DFT results

crystal & space group & system & method & remark & isotropic ¹⁴N hyperfine coupling a [MHz] & axial ¹⁴N hyperfine coupling b (A∥ = a + 2b) [MHz] & net spin on the atom (in its Voronoi cell) [electrons] \\
\hline
β-Si3N4 & P63/m & As on N's site, charge -1, spin 1/2, on the N site with 3 Si at a mean 1.74 Å, about C1 symmetry, nucleus: N with 3 Si at 1.71 to 1.76 Å, 1.76 Å from the atom with the most spin & DD-PBE0 on HSE06 geometries & this charge is never the stable one & 81.5 & 3.62 & 0.098 \\